r²SCAN, averaged at 300 K predicts that RbSbO2 (C2/c) has a direction-averaged hole mass of 2.94 m_0.
r²SCAN+rVV10 predicts that As2TeS2 (P2_1/c) (remark: without LO-TO splitting) has a maximum zone-center phonon frequency (no LO-TO splitting) of 374 1/cm.
r²SCAN gives La5Ge3 (P6_3/mcm) a majority-minus-minority spin polarisation of the current of 6 %, a smallest principal plasma frequency of 1.64 eV, a largest principal plasma frequency of 1.87 eV, a ρ0λ of 41.7 10⁻¹⁶ Ω m², a ρ × λ (best axis) of 34.1 10⁻¹⁶ Ω m² and a resistivity scaling figure of merit ρ0 × λ (worst axis) of 47.0 10⁻¹⁶ Ω m².
r²SCAN+rVV10 gives Mg7TaO5N3 (P4mm) a calculated VBM–CBM gap of 1.35 eV.
a fit to the RPA's screening (on r²SCAN's bands) predicts that SbTeI (P3m1) has a range-separation parameter of the model dielectric function of 1.14 Å⁻¹.
r²SCAN predicts that NiPtS2 (Pmna) has a formation energy of -0.49 eV atom⁻¹.
r²SCAN+rVV10 predicts that tetragonal PdBi2 has a formation energy of -0.17 eV atom⁻¹.
r²SCAN gives Mg2Pd (I4/mmm) a hyperbolic window width ΔE of 0.00 eV, a chroma C* of 10, a perceptual lightness L* of 79, a red–green coordinate a* of 10, a CIELAB b* of -2 and a plasma energy (minimum over polarisation directions) of 6.72 eV.
RPBE against the same mixture predicts that TaVH3 (P4/nmm) (compare: mixture) has a RPBE energy relative to the mixture of competing phases of 8 meV atom⁻¹.
r²SCAN+rVV10 predicts that NaLaSnSe4 (Pmc21) has a calculated density of 5.31 g/cm^3, an E_compound − E_competing phases of 56 meV atom⁻¹ and an E_coh per atom of 4.11 eV atom⁻¹.
r²SCAN gives Sr2CuZn2P3 (P6_3/mmc) an electron effective mass m* of 0.56 m_0.
r²SCAN+rVV10 gives NbNBr2 (Imm2) an electron DOS mass of 3.51 m_0, a smallest principal value of the conduction-band effective mass tensor of 0.43 m_0, an effective electron mass mn* in the direction of largest mass of 10.35 m_0, an energy of the next band above the CBM at the same k-point, relative to the CBM of 2.89 eV, a DOS effective mass md* for holes of 2.34 m_0 and a mh* along the lightest direction of 0.18 m_0.
PBEsol, quasi-harmonic to first order gives YCu4Al8 (I4/mmm) an αL (directional mean, 300 K, PBEsol) of 14.9 10⁻⁶/K, an average linear thermal expansion coefficient from 300 to 1000 K calculated with PBEsol of 16.0 10⁻⁶/K, a PBEsol Grüneisen parameter γ at 300 K of 1.90 and a PBEsol temperature derivative of pressure at constant volume at 300 K of 4.80 MPa/K.
r²SCAN, from the optical spectrum predicts that SrCa3Pt (Cmmm) has a plasma frequency of the conduction electrons of 2.36 eV.
r²SCAN+rVV10 predicts that BaAuP (P63/mmc) has a volume of 25.4 A^3/atom.
GGA-PBE gives BaPtGa (Pnma) a volume of 26.7 A^3/atom.
GGA-PBEsol predicts that TbNi2P2 (I4/mmm) has a fully quasi-harmonic average linear thermal expansivity at 300 K using the PBEsol functional of 12.5 10⁻⁶/K and a magnitude ratio of negative to positive mode contributions to the CTE at 300 K (PBEsol) of 0.0 %.
r²SCAN, for one domain at 0 K predicts that LaTiTaO6 (P212121) has an absolute c-axis piezoelectric strain coefficient d33 of 0.0 pC/N.
r²SCAN predicts that Cu2SiSeS2 (Imm2) has a calculated VBM–CBM gap of 0.50 eV.
r²SCAN+rVV10 predicts that Ca(BF4)F (C2/c) has a wavenumber of the lowest optical phonon at the Γ point of 36 1/cm and a maximum zone-center phonon frequency with LO-TO splitting of 1181 1/cm.
TASK predicts that Ag3Co(CN)6 (P-31m) has a calculated Eg,dir^TASK − Eg,fund^TASK of 0.18 eV.
As measured, MoTe2 (2H) has a band gap of 1.0 eV (indirect). DD-r²SCANH with spin-orbit coupling predicts that MoTe2 (R3m) has a calculated VBM–CBM gap of 0.86 eV.
r²SCAN+rVV10 predicts that Y2GaS2 (P4/nmm) has a calculated density of 4.81 g/cm^3, an E_compound − E_competing phases of 104 meV atom⁻¹, an E_coh per atom of 5.40 eV atom⁻¹ and a density of states at the Fermi level of 0.52 per eV per atom.
Experiment gives UO3 (orthorhombic) a formation enthalpy of -1223.8 kJ/mol (298 K). r²SCAN predicts that α-uranium trioxide (P-3m1) has a formation energy of -3.17 eV atom⁻¹.